DFT results

Mn6N (C2/m) was studied in r²SCAN (remark: metallic, and in good metals electrons carry most of the heat), where its bulk over shear modulus equals 1.25, its longitudinal sound speed equals 5.35 km/s, its transverse sound speed equals 3.33 km/s, its mean sound speed equals 3.67 km/s, its Debye temperature equals 463 K and its minimum lattice thermal conductivity equals 1.2 W/(m K).